DFT results

When an O atom (neighbours Zn at 1.90 Å (which has 4 O), In at 2.08 Å (4 O), Zn at 2.16 Å (4 O), In at 2.23 Å (5 O); 3.98 Å from the defect) at an O vacancy (charge +2; the missing O was bonded to 3 In and 1 Zn; nearest metals In at 2.4 Å, In at 2.6 Å, Zn at 2.8 Å, In at 3.2 Å and Zn at 3.3 Å) in reduced-density amorphous InGaZnO4 (ρ = 5.24 g cm⁻³) (1 eV broadening, energy scale calibrated to ZnO's measured peak) is calculated with LAK with a full core hole on r²SCAN geometries (remark: not checked against measurements; a learned potential made the glass; includes a lasting rearrangement of the glass), the O K-edge σ_abs at peak 1 of 3 is 0.97 Mb, the O K-edge absorption cross section at the 2nd of 3 peaks is 0.78 Mb and the O K-edge absorption cross section at the 3rd of 3 peaks is 0.34 Mb.